InGaZnO4 (space group P2/m), Al on Ga's site next to Si on Ga's site, Ga and Zn ordered in rows, charge +1; r2SCAN (remark: such values missed their lab check); initial-state O 1s binding-energy shift from the perfect crystal (one atom 1.3 Å from the defect's centre) 0.45 eV; initial-state O 1s binding-energy shift from the perfect crystal (one atom 1.5 Å from the defect's centre) -0.44 eV; initial-state O 1s binding-energy shift from the perfect crystal (mean over 2 atoms 2.5 Å from the defect's centre) 0.75 eV; initial-state O 1s binding-energy shift from the perfect crystal (mean over 2 atoms 2.6 Å from the defect's centre) 0.25 eV; initial-state O 1s binding-energy shift from the perfect crystal (one atom 3.3 Å from the defect's centre) 0.70 eV; initial-state O 1s binding-energy shift from the perfect crystal (one atom 3.4 Å from the defect's centre) 0.10 eV